Computed values

* beta-V2O5, N_{O} center, site multiplicity 2, Wyckoff letter e, coordinates 0.44 0.25 0.32: r2SCAN+rVV10 with HSE06 band edges zero-phonon transition energy for electron capture by the q = 0 defect 1.45 eV, relaxation energy for electron capture in charge state 0 0.78 eV, ⟨ħω⟩ (e⁻ capture, initial q = 0) 74 meV, lower limit on the Huang–Rhys factor for electron capture by a center of charge 0 10.5, classical barrier for electron capture by multiphonon emission at a center of charge 0 0.15 eV, luminescence peak if a centre of charge 0 captures an electron radiatively 0.67 eV